Calculated properties

GGA-PBEsol gives polar orthorhombic (Pca21) ZrO2 with Se on 3.12% of the anion sites (relaxed lattice, Zr32O62Se2 simulation cell) a one third of the trace of the static dielectric tensor at fixed strain of 29.2, a static dielectric constant along the long a axis at fixed strain of 24.8, a static dielectric tensor component ε22 at constant strain of 29.9 and a static dielectric constant along the polar c axis at fixed strain of 32.8.
collision-limit rate theory on r²SCAN-D4//ωB97X-D3(BJ) predicts that the protolytic elimination of HF from Ti(NH2)2F2 + NH3 to form Ti(NH2)3F in the gas phase (remark: the same calculation in ωB97M-V missed its lab check on rates; no saddle was found, and the real rate may be far lower) has a base-10 logarithm of an upper limit to the limiting high-pressure rate constant k∞ in cm³ molecule⁻¹ s⁻¹ at 100 °C of -25.4, a base-10 logarithm of an upper limit to the limiting high-pressure rate constant k∞ in cm³ molecule⁻¹ s⁻¹ at 200 °C of -22.0, a base-10 logarithm of an upper limit to the limiting high-pressure rate constant k∞ in cm³ molecule⁻¹ s⁻¹ at 300 °C of -19.8 and a base-10 logarithm of an upper limit to the limiting high-pressure rate constant k∞ in cm³ molecule⁻¹ s⁻¹ at 400 °C of -18.2.
CCSD(T)//ωB97X-D3(BJ) gives the gas-phase dissociative ionization e⁻ + SiMe3(StBu) → SiMe2(StBu)⁺ + CH3 + 2 e⁻ (remark: not checked against measurements) a 0 K thermochemical threshold energy of 9.69 eV.
GGA-PBEsol predicts that the band of the Hf-O stretch of OH bonded to Hf (mixed with the torsion of OH bonded to Hf; one mode per cell) at the reacting site before the step O-H* + InMe3 → O-InMe2* + CH4 on hydroxylated (-111)-oriented monoclinic HfO2 surface with 2.3 × 10¹⁴ terminal and 2.3 × 10¹⁴ bridging OH per cm² (simulation cell of 1.3 nm²) (remark: such values missed their lab check in r2SCAN+rVV10) has an ω_harm of 508 cm^-1.
r²SCAN-D4/SMD//B3LYP-D4 gives H3O⁺-assisted cleavage of the Ga–N bond by HF in water for the Ga(NH2)2(NH3)-NHGa(NH2)2(NH3) cluster model of GaN (1 M pre-complexed etchant, +3 explicit H2O, new metal-ligand bond forms first) (remark: this method missed its lab check; includes the metal's uptake of water; the metal may hold too few waters; forms with a further bridge, which can be much lower, were left out) a free energy of the pre-reaction complex with respect to the isolated reactants at 25 °C of -324.0 kJ mol⁻¹, a Gibbs free energy of the first transition state (Ga-F bond formation) relative to the separated reactants at 25 °C of -293.6 kJ mol⁻¹, a Gibbs free energy change from the separated reactants to the bond-intact intermediate bearing a new non-water ligand on the metal center at 25 °C of -342.2 kJ mol⁻¹, a Gibbs energy at 25 °C of the second transition state, where the gallium–nitrogen bond breaks, referenced to infinitely separated reactants of -274.1 kJ mol⁻¹ and a relative Gibbs energy of the post-reaction complex (25 °C, separated reactants as zero) of -352.4 kJ mol⁻¹.
HSE gives the N–vacancy complex (N_P–V_Ga) in zinc blende gallium(III) phosphide in No. 216 (charge -2, spin 1/2, about C1 symmetry, nucleus: P with 3 Ga at 2.33 to 2.37 Å, 3.44 Å from the atom with the most spin) a local spin population from Voronoi analysis of 0.263 electrons, a l = 0 projected spin population in the atom's PAW sphere of 0.024 electrons and a site-projected net spin of p character (PAW sphere) of 0.139 electrons.
HSE06 at r²SCAN's lattice gives the S–vacancy complex (S_N–V_N) in wurtzite gallium(III) nitride (charge +1, C1 symmetry, local vibrational mode: the highest of 3, in a phonon gap) (remark: its lab check passed, but had no case like this) a harmonic vibrational wavenumber of 396 cm^-1.
r²SCAN+rVV10 predicts that the reaction Si-O + CH3OH → Si-OCH3 + H-O of one molecule with one Si-O bond in amorphous silicon oxycarbide with 9% C and no H (modelled as Si42C10O64) (at one 1.66 Å bond picked as typical, with the attacked Si bonded to 3 O and 1 C, and the leaving O to 2 Si at an angle of 129° to the bond) (remark: this method missed its lab check on reaction energies; the glass is a bond-switching model) has a ΔrE relative to the infinitely separated molecule and glass, negative if exoergic of 0.62 eV.